Computed values

According to dielectric-dependent range-separated hybrid r²SCAN, substitutional Ga on the W site in freestanding 2H-WSe2 monolayer has a stable charge state at midgap Fermi level of 0.00 e, a highest accessible stable charge state q of 1 e and a minimum stable defect charge q_min of -2 e.